First-principles data

When a neutral potassium vacancy (V_K) (site 1 of 2) in K₃HfNb₂O₉ (space group P3̄m1) (30-atom supercell, referenced to the pure elements) is calculated with PET-MAD-S 1.6 (machine-learned potential), the ΔEf is 5.22 eV.

When a neutral nitrogen vacancy (V_N) (site 3 of 3) in SrLa₂P₂N₆ (space group P1̄) (33-atom supercell, referenced to the pure elements) is calculated with HSE (remark: doubtful: it includes the strain energy of another functional's geometry), the ΔEf is 2.97 eV.

When a neutral gallium-on-antimony antisite (Ga_Sb) in Hf₃Ti₇Ga₃Sb₃ (space group P6̄2m) (32-atom supercell, referenced to the pure elements) is calculated with r²SCAN, the ΔEf is 0.15 eV.

We ran optB88-vdW on a neutral calcium vacancy (V_Ca) in CaPd₂P₂ (space group P2/m) (30-atom supercell, referenced to the pure elements) (remark: doubtful: it includes the strain energy of another functional's geometry) and found that its ΔEf is 3.46 eV.

We ran r²SCAN on a neutral Ga vacancy in SrZn3Ga (space group I4mm) (25-atom cell, from the pure elements) and found that its ΔEf is 1.40 eV.

We ran GGA-PBEsol on the neutral hydrogen interstitial (Hᵢ) in ordered Ba₂SeI₀.₅Br₀.₅ (space group P2/m) (32-atom supercell, referenced to the pure elements) and found that its ΔEf is -0.41 eV.

When a neutral silver vacancy (V_Ag) in BaTbAgTe₃ (space group Cmcm) (36-atom supercell, referenced to the pure elements) is calculated with GGA-PBEsol (remark: not the ground state; doubtful), the ΔEf is 0.92 eV.

We ran r²SCAN on a neutral aluminum vacancy (V_Al) (site 5 of 5) in ordered AlAs₀.₈Sb₀.₂ (space group Cm) (50-atom supercell, referenced to the pure elements) and found that its ΔEf is 4.08 eV.

When a neutral Si vacancy in Hf2TiSi2 (space group P4/mbm) (30-atom cell, from the pure elements) is calculated with PET-OMat-S (machine-learned potential), the ΔEf is 3.45 eV.

When a neutral Tl-on-Lu antisite (8-fold site) in Lu5Tl3 (space group P63/mcm) (32-atom cell, Tl-rich) is calculated with GGA-PBEsol, the ΔEf is 0.45 eV.

We ran SevenNet-0+D3(BJ) (machine-learned potential) on a neutral oxygen vacancy (V_O) in Ba₃SiO (space group Imma) (30-atom supercell, referenced to the pure elements) and found that its ΔEf is 5.65 eV.

When a neutral S-on-Se antisite in Zn3S2Se (space group I-4m2) (30-atom cell, from the pure elements) is calculated with GGA-PBEsol, the ΔEf is -0.35 eV.